Relaxed structures from a DFT study of Zn on B's site beside an adatom of H in free-standing monolayer h-BN

They can include metastable forms and reference structures, such as a clean host or a free molecule. Learned potentials proposed many of the starting structures, and made any amorphous part.

A slab (B80HN81Zn, charge -1, net moment 1 μB), relaxed in rev-vdW-DF2:
163
Lattice="22.5838 0 0 -11.2919 19.5581 0 0 0 16" pbc="T T F"
N -9.974 18.794 6.943
H -10.858 19.306 6.88
N 2.509 5.806 7.034
N 5.018 5.798 7.023
B 3.761 6.522 7.004
B 6.27 6.519 7.023
N 1.251 7.974 7
N 3.763 7.973 6.971
N 6.273 7.969 7
B -0.004 8.693 7.022
B 2.506 8.694 6.971
B 5.016 8.694 6.976
B 7.527 8.693 7.024
N -0.003 10.144 6.997
N 2.506 10.144 6.958
N 5.016 10.143 6.967
N 7.526 10.141 7.018
B -1.258 10.866 7.023
B 1.251 10.867 6.974
B 3.761 10.867 6.962
B 6.271 10.867 6.994
N -1.257 12.316 7.017
N 1.251 12.316 6.978
N 3.76 12.316 6.973
N 6.268 12.313 7.005
B -2.512 13.04 7.045
B -0.003 13.04 7.003
B 2.506 13.041 6.985
B 5.015 13.041 7.001
N -2.51 14.488 7.049
N -0.003 14.489 7.021
N 2.505 14.488 7.016
N 5.012 14.487 7.039
B -1.257 15.213 7.044
B 1.253 15.214 7.035
B 2.511 0.01 7.114
B 5.017 0.001 7.124
B 7.527 0 7.101
B 10.038 0 7.112
N 7.528 1.45 7.097
N 10.039 1.449 7.126
N 5.016 1.451 7.111
B 6.266 2.173 7.094
B 8.781 2.172 7.108
N 3.763 3.627 7.12
N 6.273 3.623 7.077
N 8.784 3.622 7.102
B 5.012 4.345 7.071
B 7.525 4.345 7.077
B 10.038 4.345 7.128
B 2.504 4.354 7.114
N -0.003 5.806 7.137
N 7.528 5.795 7.056
N 10.038 5.794 7.118
B -1.256 6.52 7.148
B 1.25 6.521 7.051
B 8.782 6.519 7.077
B 11.294 6.518 7.147
N -1.258 7.972 7.079
N 8.783 7.968 7.062
N 11.293 7.967 7.131
B -2.511 8.692 7.098
B 10.037 8.693 7.092
B 12.548 8.692 7.15
N -5.019 10.14 7.123
N -2.511 10.143 7.063
N 10.036 10.14 7.087
N 12.546 10.14 7.136
N 15.056 10.139 7.15
B -6.273 10.865 7.13
B -3.765 10.865 7.085
B 8.781 10.868 7.056
B 11.291 10.868 7.116
B 13.801 10.867 7.141
N -6.273 12.312 7.117
N -3.765 12.314 7.071
N 8.779 12.313 7.07
N 11.29 12.313 7.125
N 13.8 12.314 7.136
B -7.529 13.039 7.131
B -5.02 13.039 7.093
B 7.524 13.039 7.05
B 10.035 13.044 7.123
B 12.543 13.045 7.139
N -7.526 14.484 7.135
N -5.018 14.487 7.09
N 7.518 14.481 7.087
B -6.276 15.213 7.111
B -3.766 15.213 7.073
B 3.761 15.214 7.052
B 6.269 15.214 7.098
N -8.78 16.651 7.143
N -6.272 16.659 7.105
N -3.763 16.66 7.082
N -1.255 16.661 7.066
N 1.252 16.661 7.073
N 3.759 16.66 7.109
B -7.533 17.387 7.117
B -5.021 17.386 7.099
B -2.511 17.386 7.081
B -0.001 17.386 7.084
B 2.509 17.386 7.116
B 12.538 17.377 7.134
N -7.518 18.835 7.125
N -5.015 18.834 7.109
N -2.508 18.834 7.095
N 0.001 18.834 7.116
B 12.549 -0.001 7.158
N 12.55 1.448 7.189
B 3.747 2.172 7.164
B 11.295 2.172 7.161
B 13.81 2.17 7.244
N 11.294 3.621 7.166
N 1.261 3.652 7.231
B 12.552 4.343 7.204
N -2.509 5.798 7.232
N 12.549 5.793 7.191
B -3.76 6.516 7.223
B 13.806 6.516 7.21
B 16.318 6.513 7.243
N -3.764 7.968 7.156
N 13.803 7.966 7.181
N 16.312 7.965 7.194
B -5.017 8.69 7.158
B 15.058 8.69 7.176
N 10.032 14.484 7.175
N 12.543 14.488 7.155
B -8.785 15.212 7.154
B 8.773 15.211 7.169
B 11.285 15.227 7.211
N 6.263 16.657 7.182
B 5.017 17.386 7.183
N 2.509 18.833 7.168
B 3.769 19.556 7.239
N 15.062 1.447 7.286
N 2.501 1.458 7.26
N 13.805 3.62 7.252
B 15.065 4.341 7.288
B -0.002 4.352 7.264
N 15.059 5.792 7.254
N 17.57 5.79 7.278
N 8.76 16.639 7.281
N 11.28 16.663 7.298
B 7.522 17.383 7.307
N 5.016 18.832 7.259
B 16.327 2.166 7.366
N -1.253 3.637 7.407
N 16.316 3.619 7.354
N 18.829 3.616 7.44
B -2.5 4.344 7.358
B 17.58 4.335 7.36
N 7.515 18.825 7.438
B 6.28 19.552 7.382
N 17.575 1.444 7.451
B 1.243 2.208 7.492
B 10.002 17.379 7.531
B 18.853 2.155 7.553
N 20.093 1.441 7.746
B -1.208 2.192 7.719
B 8.791 19.512 7.74
N 0.058 1.596 7.941
N 9.941 18.715 7.968
Zn -11.253 19.552 9.12

A slab (B80HN81Zn, charge -2), relaxed in rev-vdW-DF2:
163
Lattice="22.5838 0 0 -11.2919 19.5581 0 0 0 16" pbc="T T F"
N -1.254 12.314 5.943
N 1.256 12.314 5.943
B 0.001 13.038 5.939
N 0.001 14.488 5.944
B 0.001 8.686 6.036
N -2.509 10.14 5.997
N 0.001 10.14 5.974
N 2.51 10.14 5.999
B -3.764 10.865 6.017
B -1.254 10.863 5.967
B 1.255 10.863 5.968
B 3.765 10.865 6.018
N -3.764 12.315 6
N 3.765 12.314 6
B -2.511 13.04 5.97
B 2.512 13.039 5.969
N -2.51 14.488 5.978
N 2.511 14.488 5.976
B -3.769 15.215 6.043
B -1.256 15.213 5.97
B 1.257 15.213 5.969
B 3.77 15.215 6.039
N -1.255 16.661 6.001
N 1.256 16.661 5.999
B 0.001 17.385 6.017
B 10.035 -0.002 6.106
B 12.55 -0.002 6.102
N 12.549 1.447 6.146
N -3.762 7.967 6.102
N -1.254 7.967 6.072
N 1.255 7.967 6.074
N 3.764 7.967 6.106
N 16.313 7.967 6.146
B -5.015 8.69 6.101
B -2.507 8.687 6.053
B 2.508 8.687 6.056
B 5.016 8.69 6.105
N -5.018 10.141 6.063
N 5.019 10.141 6.065
B -6.273 10.869 6.106
B 6.274 10.869 6.106
N -6.273 12.315 6.11
N 6.274 12.315 6.108
B -5.021 13.043 6.06
B 5.023 13.043 6.058
N -5.019 14.488 6.081
N 5.02 14.488 6.077
N -3.765 16.661 6.081
N 3.766 16.66 6.075
B -2.514 17.385 6.06
B 2.515 17.385 6.055
N -2.51 18.833 6.109
N 0.001 18.833 6.063
N 2.511 18.833 6.103
N 7.524 1.447 6.247
N 10.036 1.447 6.15
N 15.061 1.447 6.238
B 8.774 2.168 6.206
B 11.292 2.17 6.16
B 13.811 2.168 6.199
N 8.781 3.62 6.224
N 11.293 3.62 6.187
N 13.804 3.62 6.217
B 10.034 4.343 6.204
B 12.551 4.343 6.201
N -2.509 5.797 6.241
N 0.001 5.797 6.248
N 2.51 5.798 6.247
N 5.016 5.792 6.245
N 7.526 5.793 6.224
N 10.037 5.794 6.206
N 12.548 5.794 6.203
N 15.059 5.793 6.217
N 17.57 5.792 6.237
B -3.757 6.513 6.192
B -1.251 6.51 6.184
B 1.252 6.511 6.186
B 3.758 6.513 6.198
B 6.265 6.513 6.206
B 8.779 6.518 6.205
B 11.293 6.519 6.204
B 13.806 6.518 6.201
B 16.32 6.513 6.199
N 6.272 7.967 6.151
N 8.782 7.968 6.19
N 11.293 7.969 6.206
N 13.803 7.969 6.187
B 7.526 8.694 6.163
B 10.037 8.697 6.206
B 12.548 8.697 6.205
B 15.059 8.694 6.16
N 7.529 10.143 6.152
N 10.038 10.144 6.225
N 12.547 10.144 6.225
N 15.057 10.143 6.151
B 8.784 10.876 6.207
B 13.801 10.876 6.208
N 8.784 12.319 6.247
N 13.801 12.319 6.249
B -7.529 13.047 6.203
B 7.531 13.047 6.2
N 7.526 14.486 6.249
B -6.279 15.219 6.194
B 6.28 15.218 6.189
B -5.027 17.386 6.194
B 5.028 17.386 6.186
N 5.017 18.832 6.243
B -3.772 19.555 6.201
B 3.773 19.555 6.193
B 16.33 2.165 6.342
N 6.271 3.62 6.329
N 16.314 3.62 6.319
B 7.518 4.34 6.258
B 15.067 4.34 6.25
B 17.582 4.334 6.341
B 11.293 10.877 6.26
N 11.293 12.318 6.331
N -7.525 14.486 6.254
N -6.271 16.659 6.258
N 6.272 16.659 6.25
N -5.016 18.832 6.252
B 6.255 2.165 6.352
B -2.499 4.341 6.415
B 2.5 4.342 6.421
B 5.003 4.334 6.35
B 10.04 13.059 6.352
B 12.545 13.059 6.353
B -8.781 15.222 6.427
B 8.782 15.222 6.423
B -6.282 19.552 6.426
B 6.283 19.552 6.417
N 5.016 1.447 6.476
N 17.569 1.447 6.467
N 3.762 3.62 6.474
N 18.823 3.62 6.466
B 0.001 4.34 6.454
N 10.038 14.49 6.476
N 12.547 14.49 6.478
B -7.533 17.388 6.462
B 7.534 17.388 6.456
B 3.734 2.156 6.63
B 18.851 2.155 6.622
N -1.262 3.643 6.55
N 1.263 3.643 6.553
B 11.292 15.247 6.632
N -8.767 16.643 6.56
N 8.768 16.643 6.555
N -7.505 18.829 6.559
N 7.506 18.829 6.552
N 2.519 1.455 6.917
N 20.065 1.455 6.912
N 11.292 16.649 6.919
B -1.227 2.208 6.968
B 1.227 2.209 6.971
B -9.993 17.391 6.975
B 9.993 17.392 6.973
B -8.766 19.517 6.974
B 8.766 19.517 6.969
N 0 1.662 7.355
N -9.853 18.728 7.358
N 9.853 18.728 7.355
Zn -0.001 0.001 8.469
H -0.002 0.003 10.061
